Calculated properties

Crystal & Space group & Method & Result \\
\hline
LaNi2Si2 & I4/mmm & r2SCAN & r2SCAN resistivity of a square wire of width 8 nm at 300 K 26.9 uOhm cm \\
Sr4IrPt3P4 & R3 & r2SCAN & r2SCAN resistivity of a square wire of width 8 nm at 300 K 288.5 uOhm cm \\
ThBeSi & P6$_{3}$/mmc & r2SCAN & r2SCAN resistivity of a square wire of width 8 nm at 300 K 41.9 uOhm cm \\
Lu$_{2}$PBr$_{2}$ & P-3m1 & r2SCAN & r2SCAN resistivity of a square wire of width 8 nm at 300 K 34.8 uOhm cm \\
LiRu2Ir & P3m1 & r2SCAN & r2SCAN resistivity of a square wire of width 8 nm at 300 K 14.1 uOhm cm \\
YCd$_{2}$In & P4/mmm & r2SCAN & r2SCAN resistivity of a square wire of width 8 nm at 300 K 30.9 uOhm cm \\
PtTeSe & P3m1 & r2SCAN & r2SCAN resistivity of a square wire of width 8 nm at 300 K 88.1 uOhm cm \\
AcNiSi$_{3}$ & I4mm & r2SCAN & r2SCAN resistivity of a square wire of width 8 nm at 300 K 22.3 uOhm cm \\
Na$_{2}$PdH$_{2}$ & I4/mmm & r2SCAN & r2SCAN resistivity of a square wire of width 8 nm at 300 K 67.9 uOhm cm \\
LuMgInGa & Pmmm & r2SCAN & r2SCAN resistivity of a square wire of width 8 nm at 300 K 24.6 uOhm cm \\
LaOs$_{2}$SiP & I4mm & r2SCAN & r2SCAN resistivity of a square wire of width 8 nm at 300 K 24.3 uOhm cm \\
LaGaAl & P-6m2 & r2SCAN & r2SCAN resistivity of a square wire of width 8 nm at 300 K 53.2 uOhm cm; κ$_{e}$ at 300 K 17 W/(m K) \\
MgRh$_{2}$Ge & Fm-3m & r2SCAN & r2SCAN resistivity of a square wire of width 8 nm at 300 K 45.0 uOhm cm \\
Y4P3 & Pm-3m & r2SCAN & r2SCAN resistivity of a square wire of width 8 nm at 300 K 102.0 uOhm cm; weight resistivity due to phonon scattering (T = 300 K) 276.2 μΩ cm g/cm³ \\
LiNbB$_{4}$ & P6/mmm & r2SCAN & r2SCAN resistivity of a square wire of width 8 nm at 300 K 31.4 uOhm cm \\
YAuSiH & P-3m1 & r2SCAN & r2SCAN resistivity of a square wire of width 8 nm at 300 K 61.6 uOhm cm \\
AuCu3-type ThSn$_{3}$ & - & r2SCAN & r2SCAN resistivity of a square wire of width 8 nm at 300 K 28.8 uOhm cm \\
Li2IrSi & F-43m & r2SCAN & r2SCAN resistivity of a square wire of width 8 nm at 300 K 20.1 uOhm cm \\
Li2LaAl4 & R-3m & r2SCAN & r2SCAN resistivity of a square wire of width 8 nm at 300 K 51.4 uOhm cm \\
Ti$_{2}$O & Pnnm & r2SCAN & r2SCAN resistivity of a square wire of width 8 nm at 300 K 41.0 uOhm cm \\
Li$_{2}$IrSn & F-43m & r2SCAN & r2SCAN resistivity of a square wire of width 8 nm at 300 K 22.8 uOhm cm \\
MgIr$_{4}$Al$_{3}$ & Im-3m & r2SCAN & r2SCAN resistivity of a square wire of width 8 nm at 300 K 15.4 uOhm cm \\
HfTiSi$_{2}$ & Amm2 & r2SCAN & r2SCAN resistivity of a square wire of width 8 nm at 300 K 36.5 uOhm cm \\
ScS & P6$_{3}$/mmc & r2SCAN & r2SCAN resistivity of a square wire of width 8 nm at 300 K 56.9 uOhm cm \\